Simulation summary

Crystal	Symmetry	System	Theory	Shortest O-Re distance [Å]	Distance of O from the nearest ideal Re site (a vacated one) [Å]
Re	P6$_{3}$/mmc	vacancy-trapped oxygen, O next to 3 Re	r2SCAN	2.01	1.10